DFT results

DFT (r2SCAN) run on orthorhombic CsSnClBr2 (#38) finished: electron effective mass = 0.09 m_e
DFT (r2SCAN) run on orthorhombic AgAuGa2S4 (#17), (2,2) superlattice finished: electron effective mass = 0.18 m_e
r²SCAN+rVV10 run on hübnerite (MnWO4) (remark: not the ground state; doubtful) finished: electron effective mass = 2.46 m_e
DFT (r2SCAN) run on Na4SiGeO6 (Cm), 1 + 1 superlattice finished: electron effective mass = 0.46 m_e
SG4 run on SnPbMg2Se2Te2 (P3m1), 1 + 1 superlattice (remark: doubtful) finished: electron effective mass = 0.31 m_e
LAK run on orthorhombic PbHfO3 (#38) finished: electron effective mass = 0.35 m_e
PBEsol+D3(BJ) run on sphalerite (ZnS) finished: electron effective mass = 0.17 m_e [measured: electron mass 0.34 m_e (cubic)]
TASK run on trigonal Ba2AlGaSn2H2 (#156), (1,1) superlattice finished: electron effective mass = 0.08 m_e